First-principles data

1. monoclinic HfO2 [P21/c], S on O's site next to Sr on Hf's site, charge +1, spin 1/2, on the O site with 3 Hf at a mean 2.08 Å, about C1 symmetry, nucleus: Hf with 7 O at 2.09 to 2.25 Å and 1 S at 2.57 Å, 2.57 Å from the atom with the most spin: DD-PBE0 on HSE06 geometries (remark: this charge is never the stable one; the isotropic part lacks core polarization) isotropic ¹⁷⁷Hf hyperfine coupling a -6.22 MHz, axial ¹⁷⁷Hf hyperfine coupling b (A∥ = a + 2b) 0.41 MHz